Calculated properties

the reaction CH3C* → CH2C* + H* on Al/Ru-terminated RuAl(110) by harmonic transition-state theory on RPBE//rev-vdW-DF2 => log₁₀ of the forward rate constant k<sub>f</sub> (s⁻¹) at 200 °C 5.6, log₁₀ of the forward rate constant k<sub>f</sub> (s⁻¹) at 300 °C 6.8, log₁₀ of the forward rate constant k<sub>f</sub> (s⁻¹) at 400 °C 7.6, log10 of the reverse rate constant in s⁻¹ at 300 °C, per site at unit coverages 8.4